Computed values

Formula  Space group  Case  Method  Result
Ge<sub>5</sub>Se<sub>4</sub>S  Cmcm  -  HSE06+D3  calculated least direct gap 0.41 eV; density 4.77 g/cm³
Li<sub>2</sub>Tc<sub>2</sub>N<sub>3</sub>H  P6<sub>3</sub>/mmc  -  HSE06  net magnetic moment 0.00 μB/atom
Sb2SiTe5  C2/c  -  r2SCAN+rVV10  density 5.85 g/cm³; energy above competing phases 16 meV/atom; cohesive energy 2.98 eV/atom; states at Fermi level 0.35 per eV per atom
YBO3  R-3c  -  r2SCAN+rVV10  formation energy -3.39 eV/atom
Li3PO4  I-42m  -  r²SCAN  bulk modulus 80 GPa
Mn4IrPd3  P4mm  (113) surface  r²SCAN  surface energy 1.83 J/m2
SrCuAsF7  P-1  -  r²SCAN  formation energy -2.70 eV/atom
Y2PtGe  Amm2  -  r²SCAN  net magnetic moment 0.00 μB/atom